[r2SCAN meta-GGA] trigonal BaSrCu2As2 in P-3m1, no. 164: N_5d(EF) of Ba in states/(eV·Ba atom) = 0.19, N_4d(EF) of Sr in states/(eV·Sr atom) = 0.040, N_3d(EF) of Cu in states/(eV·Cu atom) = 0.013, N_4s(EF) of As in states/(eV·As atom) = 0.00, N_4p(EF) of As in states/(eV·As atom) = 0.031
[r2SCAN meta-GGA] monoclinic Zr4Zn2In in Cc, no. 9: N_4d(EF) of Zr in states/(eV·Zr atom) = 0.85, N_3d(EF) of Zn in states/(eV·Zn atom) = 0.017, N_5s(EF) of In in states/(eV·In atom) = 0.026, N_5p(EF) of In in states/(eV·In atom) = 0.23
[r2SCAN meta-GGA] cubic Hf6TaSn in Pm-3, no. 200: N_5d(EF) of Hf in states/(eV·Hf atom) = 1.22, N_5d(EF) of Ta in states/(eV·Ta atom) = 0.77, N_5s(EF) of Sn in states/(eV·Sn atom) = 0.026, N_5p(EF) of Sn in states/(eV·Sn atom) = 0.22
[r2SCAN+rVV10] Ba8Pd2Cu in C2/m: N_5d(EF) of Ba in states/(eV·Ba atom) = 0.61, N_4d(EF) of Pd in states/(eV·Pd atom) = 0.068, N_3d(EF) of Cu in states/(eV·Cu atom) = 0.021